Simulation summary

## ordered TlSn0.5Ge0.5Cl3 (space group Pm, No. 6)
LDA results
directional harmonic mean hole mass ⟨1/m_h*⟩⁻¹: 0.868 m₀

## ZnO (space group P6_3mc, No. 186)
PBE results
directional harmonic mean hole mass ⟨1/m_h*⟩⁻¹: 0.378 m₀
shear modulus (VRH average): 41.28 GPa
polycrystalline Young's modulus (Hill): 111.9 GPa
C11: 188.4 GPa
C12: 111.1 GPa
expt.: ZnO (hexagonal, P63mc): shear modulus 45 GPa (293 K, polycrystal average from single-crystal data); ZnO (wurtzite, P63mc): hole mass 0.59 m_e (single value), Young's modulus 124 GPa (Voigt average from measured single-crystal stiffnesses)